{"compound": "CaLaNi2As2", "space_group": "P-3m1", "method": "PBEsol", "remark": "doubtful", "ρc (phonon-limited, 300 K) [μΩ-cm]": 456.0}